1. In6GaP4As3 [#8], neutral As-on-In antisite (site 5 of 6), 42-atom cell: LDA total spin moment per cell 0.099 μB, highest spin moment of any atom 0.029 μB
2. Cs2Li3I5 [#12], Te-on-I substitution (3-fold site), 6.67% Te: vdW-DF-cx total spin moment per cell 1 μB, highest spin moment of any atom 0.783 μB
3. PbCO2Cl [#12], P-on-C substitution, 1 in 8: r2SCAN+rVV10 total spin moment per cell 1 μB
4. CuMn2InSe4 [#121], neutral O in an interstitial position, 32-atom cell: optPBE-vdW total spin moment per cell 0.000 μB, highest spin moment of any atom 4.007 μB
5. Ba3NiGe2O8 [#164], Ga-on-Ge substitution, 1 in 4: r2SCAN+rVV10 total spin moment per cell 5 μB, highest spin moment of any atom 1.997 μB
6. TiPd2Zn3 [#99], Li-on-Zn substitution (next to 5 Pd, 1 Ti and 8 Zn), 1 in 12: PBEsol (remark: doubtful) total spin moment per cell 2.394 μB
7. ScHf2NbO8 [#82], neutral vacant O site (3-fold site), 24-atom cell: r2SCAN total spin moment per cell 0.000 μB
8. Y2ScIn3Se6 [C2/m], Cd substituting for In (site 2 of 2), 1 in 12: r2SCAN+rVV10 (remark: doubtful: the moment doesn't fit the electron count, so bands are partly filled on this k-mesh) total spin moment per cell 0.750 μB, highest spin moment of any atom 0.296 μB
9. CaCuW2O8 [#2], neutral H in an interstitial position, 36-atom cell: PBEsol total spin moment per cell 2 μB, highest spin moment of any atom 0.508 μB
10. orthorhombic MgGeN2 [Pna21], Bi substituting for Ge, 1 in 8: SCAN+rVV10 total spin moment per cell 1 μB, highest spin moment of any atom 0.228 μB
11. In3GaSe4 [Pmm2], Hg substituting for Ga, 1 in 4: LDA (remark: doubtful) total spin moment per cell 0.000 μB, highest spin moment of any atom 0.000 μB
12. Ga2AlN3 [#115], neutral vacant Ga site (site 3 of 3), 48-atom cell: r2SCAN+D4 total spin moment per cell 3 μB, highest spin moment of any atom 0.558 μB
13. D03 Fe3Ga [Fm-3m], As substituting for Fe (next to 4 Fe and 4 Ga), 1 in 24: r2SCAN (remark: doubtful) total spin moment per cell 58.82 μB
14. Mn2CoAl [#216], Sb-on-Al substitution, 25% Sb: r2SCAN total spin moment per cell 34 μB, highest spin moment of any atom 3.746 μB
15. AcRhH6 [#166], Ni-on-Rh substitution, 1 in 4: DD-r2SCANH (remark: doubtful) total spin moment per cell 0.250 μB, highest spin moment of any atom 0.122 μB
16. AgSe2O5 [#2], neutral vacant Se site (site 2 of 2), 32-atom cell: PBEsol+D3(BJ) total spin moment per cell 0.016 μB, highest spin moment of any atom 0.253 μB
17. hexagonal zinc telluride [#186], Fe-on-Zn substitution, 25% Fe: LDA (remark: doubtful: the moment doesn't fit the electron count, so bands are partly filled on this k-mesh) total spin moment per cell 3.528 μB, highest spin moment of any atom 2.796 μB
18. cubic chromium nitride, Si-on-Cr substitution, 1 in 16: BEEF-vdW (remark: not the ground state; doubtful) total spin moment per cell 32.57 μB
19. Rb2MnF5 [#123], neutral H in an interstitial position, 32-atom cell: PBEsol (remark: doubtful) total spin moment per cell 0.006 μB, highest spin moment of any atom 3.679 μB
20. TlAlI4 [P21/c], neutral Cu interstitial, 24-atom cell: TASK total spin moment per cell 0.979 μB, highest spin moment of any atom 0.138 μB
21. Ag2CdSiS4 [#31], Tl-on-Cd substitution, 1 in 4: TASK total spin moment per cell 0.989 μB, highest spin moment of any atom 0.192 μB
22. InAl7P2As6 [#6], Cd-on-Al substitution (site 6 of 7), 1 in 14: PBEsol (remark: doubtful: the moment doesn't fit the electron count, so bands are partly filled on this k-mesh) total spin moment per cell 0.555 μB, highest spin moment of any atom 0.078 μB
23. Ba3In2O5Se [#123], P-on-Se substitution, 1 in 4: SOGGA total spin moment per cell 1.002 μB
24. Bi2Ge3O9 [#176], W-on-Bi substitution, 1 in 4: r2SCAN total spin moment per cell 3 μB
25. Mg2CdZn3O6 [#6], neutral vacant Zn site (site 3 of 3), 24-atom cell: PBEsol total spin moment per cell 1.958 μB, highest spin moment of any atom 0.340 μB
26. Ag2CdGeS4 [#31], W-on-Ag substitution, 1 in 8: r2SCAN+rVV10 total spin moment per cell 1 μB, highest spin moment of any atom 0.555 μB
27. K5AuO2Te [P4/mmm], neutral K vacancy (10-fold site), 36-atom cell: r2SCAN total spin moment per cell 1 μB, highest spin moment of any atom 0.115 μB
28. ZrGe2N4 [#9], In-on-Zr substitution, 25% In: r2SCAN+D3(BJ) total spin moment per cell 1 μB, highest spin moment of any atom 0.544 μB
29. RuC4O4 (ruthenium tetracarbonyl) [#72], B-on-C substitution (site 1 of 2), 1 in 16: rVV10 (remark: doubtful) total spin moment per cell 0.299 μB, highest spin moment of any atom 0.009 μB
30. Rb3NaRu2O8 [P-3m1], Cl substituting for O (2-fold site), 1 in 24: HSE06 total spin moment per cell 13 μB, highest spin moment of any atom 1.361 μB
31. AgCN4H4 [#2], neutral H interstitial, 40-atom cell: r2SCAN+D3(BJ) total spin moment per cell 1 μB
32. CrGa3 [#136], neutral Ga-on-Cr antisite, 32-atom cell: r2SCAN (remark: doubtful) total spin moment per cell 0.153 μB, highest spin moment of any atom 0.023 μB